Computed values

| compound | space group | functional | remark | formation enthalpy [eV atom⁻¹] | experimental value |
|---|---|---|---|---|---|
| CuInSn | Ima2, #46 | r²SCAN | - | 0.06 | - |
| Ge$_4$S$_7$Te | R3m, #160 | r²SCAN | - | -0.18 | - |
| Zr$_2$TaNb$_5$O$_{12}$ | P1, #1 | AM05 | doubtful: it includes the strain energy of another functional's geometry | -2.71 | - |
| Mn$_2$GeSiAs$_4$ | I$\bar{4}$, #82 | SevenNet-l3i5 (machine-learned potential) | not the ground state | 0.01 | - |
| HfZr3B4 | Cm | SG4 | - | -0.76 | - |
| V$_8$NiPd | Cmmm, #65 | HSE06 | - | -0.06 | - |
| Cd5Se4Te | I4/m | r²SCAN | - | -0.59 | - |
| Pb2Ge7Si3 | P3m1 | PBEsol | - | 0.19 | - |
| Sn2Zn2S2TeSe | Pm | rVV10 | - | -0.47 | - |
| RuPdAs | P4/nmm | HSE06 | - | -0.36 | - |
| Cd2Zn3S2Se3 | R3m | LDA | - | -0.61 | - |
| HfTiAg4Al2 | P-6m2 | BLYP | doubtful: it includes the strain energy of another functional's geometry | 0.01 | - |
| CdScAsSe | R3m, #160 | mBEEF | - | -0.90 | - |
| HfNb$_2$Al | P4/mmm, #123 | PBEsol | - | -0.11 | - |
| CoInSn4 | P4/mmm | PET-OMat-S (machine-learned potential) | - | 0.03 | - |
| Ti4TaMo3Al2 | P4mm | AM05 | doubtful: it includes the strain energy of another functional's geometry | -0.25 | - |
| Ti$_3$ZnAl$_2$ | P4/mmm, #123 | LDA | - | -0.37 | - |
| PtCl3I | No. 12 | HSE06+D3(BJ) | doubtful | -0.56 | - |
| W$_3$Cr$_5$ | P4/mmm, #123 | LAK | doubtful: it includes the strain energy of another functional's geometry | 0.41 | - |
| Ga$_3$Al$_2$P$_3$As$_2$ | R3m, #160 | r²SCAN+rVV10 | - | -0.55 | - |
| ZrAgSi | P$\bar{6}$m2, #187 | r²SCAN-L | - | -0.25 | - |
| MoSi$_2$C$_3$ | P6$_3$mc, #186 | r²SCAN | - | 0.03 | - |
| Cs$_2$KAl$_3$Bi$_3$H$_3$ | R3, #146 | TM | - | -0.25 | - |
| RbNaH$_2$ | Amm2, #38 | r²SCAN | - | -0.18 | - |
| WRu | P4/nmm, #129 | HSE06 | - | 0.14 | - |
| Y$_4$P$_3$Se | I4/mmm, #139 | LAK | - | -1.89 | - |
| Rb$_2$NbCl$_6$ | Fm$\bar{3}$m, #225 | r²SCAN | - | -1.91 | formation enthalpy -1619 kJ/mol, or -1.864 eV/atom |
| SnGe$_2$Pb$_5$ | R3m, #160 | r²SCAN | - | 0.19 | - |
| PtAuAl$_2$ | Fm$\bar{3}$m, #225 | TM | - | -0.55 | - |
| Fe$_2$Cu$_3$ | I4/mmm, #139 | PBEsol | - | 0.13 | - |
| K$_2$SnTeO$_6$ | R3, #146 | SevenNet-l3i5 (machine-learned potential) | - | -1.54 | - |
| HfZr$_3$Ga$_4$ | Cm, #8 | optB88-vdW | doubtful: it includes the strain energy of another functional's geometry | -0.60 | - |